First-principles data

Calculations on Ni2Co2Ru (C2/m, no. 12) with r2SCAN yield an E_f of 0.10 eV/atom. Calculations on Cu substituting for Si in Bi4Si3O12 (I-43d) (1 in 6) with r2SCAN yield a total magnetization of the cell of 1 μ_B and a largest atomic spin magnetic moment of 0.128 μ_B. With mBEEF, we obtain for NiIrRa2O6 (Fm-3m, no. 225) a largest atomic spin magnetic moment of 1.716 μ_B. With r2SCAN+SOC, we obtain for the (001) surface of Pt3Ge2Si2 (C2/m) (10.0 Å film) a near-Fermi-level density of states (DOS, window half-width ≈ 0.2 eV) of 0.382 states/eV per atom.